First-principles data

formula; space group; system; method; remark; result; experimental value
CoNiSi2As2; R3m, #160; -; RPBE; -; density of states within about 0.4 eV of the Fermi level 0.456 states/eV per atom; -
(0001) dhcp Co surface; -; 4.0 Å thick; AM05; doubtful: it includes the strain energy of another functional's geometry; surface energy 2.81 J/m²; Co (Fm-3m): mean surface energy 1.95 J/m² (solid-vapour, near melting point)